With rev-vdW-DF2, we obtain for orthorhombic TiRuHfN3 (010) (Imm2) (4.1 Å film) a calculated band-gap energy of 0.00 eV. Calculations on a sheet of orthorhombic Al2PCl (Pmn21) (1 layer) with r²SCAN+D3(BJ) (remark: doubtful: it includes the strain energy of another functional's geometry) yield an E_form of -0.67 eV per atom. With DFT (PBE), we obtain for tetragonal Al5Cu2Rh5Ti2 (P4mm) a magnetic moment per atom of 0.02 Bohr magnetons per atom. Calculations on neutral interstitial Cl in rock-salt RbCl (32-atom cell, Rb-rich) with PET-OMat-S (machine-learned potential) yield a defect formation enthalpy ΔH_f of 4.12 eV. Calculations on a sheet of Pt2Se3Te (P3m1) (2 layers) with r2SCAN meta-GGA yield a calculated band-gap energy of 0.00 eV. With MACE-MPA-0 (machine-learned potential), we obtain for monoclinic NiCoSi4 (001) (C2/m) (19.3 Å film) a surface energy per unit area of 1.64 J/m². With rev-vdW-DF2, we obtain for Se replacing Te (site 1 of 5) in trigonal Mo4S3Te5 (P3m1) (1 in 15) (remark: doubtful) a unit-cell parameter c of 26.63 Å. With revPBE, we obtain for monoclinic AlMn2Sb (001) (P21) (9.9 Å film) (remark: doubtful: it includes the strain energy of another functional's geometry) a surface energy per unit area of 0.74 J/m². With DFT (PBE), we obtain for orthorhombic MoWNb (010) (Fmm2) (11.3 Å film) a WF of 4.73 eV. With r2SCAN meta-GGA, we obtain for orthorhombic BiMg2 (Amm2) a mean density of states in a window of roughly ±0.2 eV centred on E_F of 0.362 states/eV per atom. Calculations on α-quartz SiO2 (0001) (7.3 Å film) with HSE06@PBE yield a valence band maximum below the vacuum level of 9.88 eV. As measured, SiO2 (amorphous) has an ionisation energy of 9.4 eV. Calculations on rhombohedral Al2CTe (11-20) (R3m) (5.4 Å film) with HSE06 hybrid DFT (remark: doubtful: the step to a band edge, which was taken from another method's bands, may not hold here) yield a calculated E_g (direct) of 0.832 eV. Calculations on a Ni substitutional in hcp Zn (1 in 36) with r2SCAN meta-GGA (remark: doubtful: the k-mesh, or the interpolation on it, may be too coarse) yield a change in average atomic volume of -5.140 %. With PBEsol+D3, we obtain for the (001) surface of GeSiO4 (P21) (14.1 Å film) (remark: doubtful: it includes the strain energy of another functional's geometry) a surface energy per unit area of 1.71 J/m². With PBE+D3(BJ), we obtain for a neutral Hg vacancy in Mg3HgS3Se (Pm) (32-atom cell, from the pure elements) a defect formation enthalpy ΔH_f of 2.53 eV. With DFT (PBEsol), we obtain for Hg3ZnS2Te2 (Cm) an average volume per atom of 27.9 Å3/atom. Calculations on trigonal NbTaC (P31m) with DFT (PBEsol) yield a calculated band-gap energy of 0.00 eV. Calculations on monoclinic ZrHf3Ca4S12 (Pm) with DFT (PBE) (remark: doubtful: it includes the strain energy of another functional's geometry) yield a mixing energy relative to CaZrS3 and CaHfS3 in the Pnma structure of 0.033 meV atom⁻¹. Calculations on the (001) surface of Ta2NbC3 (Immm) (9.4 Å film) with DFT (PBEsol) yield a WF of 4.12 eV. Calculations on fluorite-type NiSi2 (111) (12.4 Å film) with DFT (PBE) yield a WF of 4.56 eV. In experiments on NiSi2 (Fm-3m), the work function is 5.03 eV. With DFT (PBEsol), we obtain for tetragonal SnCdNa2S4 (001) (I-42m) (9.9 Å film) a valence band maximum below the vacuum level of 6.12 eV. Calculations on a neutral Ti-on-Zr antisite defect (site 2 of 2) in monoclinic PtTiZr2Si4 (Pm) (32-atom cell, from the pure elements) with DFT (PBE) yield a defect formation enthalpy ΔH_f of 0.40 eV. With r2SCAN meta-GGA, we obtain for Cl replacing Se (site 2 of 4) in trigonal Hg3Cd3S2Se4 (P3m1) (1 in 12) a lattice parameter a of 4.313 Å, a unit-cell parameter c of 21.18 Å, an avg. dopant–NN distance (4 neighbors) of 2.931 Å and a change in average atomic volume of 1.061 %. Calculations on a sheet of Ga2SeS with DFT (PBE) (remark: doubtful) yield a valence band maximum below the vacuum level of 5.97 eV. With DFT (PBE), we obtain for MnP-type PdSi (010) (8.6 Å film) (remark: doubtful: it includes the strain energy of another functional's geometry) a surface energy per unit area of 1.39 J/m². Calculations on tetragonal LaC2 (I4/mmm) with DFT (PBE) yield an E_form of -0.20 eV per atom. Experimentally, LaC2 (I4/mmm) has a formation enthalpy of -17 kcal/mol (298 K). With PBE+D3(BJ), we obtain for hexagonal Nb2S3Se (P-6m2) a lattice parameter a of 3.333 Å and a unit-cell parameter c of 24.04 Å. With DFT (PBEsol), we obtain for Cu substituting for Zn in MgZnO2 (Cm) (under -1.5% of biaxial strain in the (10-10) plane ({211} on the underlying cubic axes), 1 in 9) a lattice parameter a of 5.687 Å, a unit cell dimension b of 3.186 Å, a unit-cell parameter c of 5.536 Å, an avg. dopant–NN distance (4 neighbors) of 1.978 Å and a change in average atomic volume of -0.033 %. With DFT (PBE), we obtain for hP12-WB2 (P63/mmc) (remark: doubtful: the average over energy may be far from the value at the Fermi level itself, and can even change the other way) a mean density of states in a window of roughly ±0.4 eV centred on E_F of 0.281 states/eV per atom. With r2SCAN meta-GGA, we obtain for tetragonal TlNi2S2 (I4/mmm) a mean density of states in a window of roughly ±0.4 eV centred on E_F of 0.877 states/eV per atom. Calculations on the (0001) surface of Rh2O3 (R-3c) (7.0 Å film) with WC yield an EA of 4.62 eV. With DFT (PBEsol), we obtain for O replacing N (next to 1 Hf and 5 Ti) in orthorhombic Ti3HfN2 (Amm2) (1 in 8) an energy of substitution of -1.38 eV.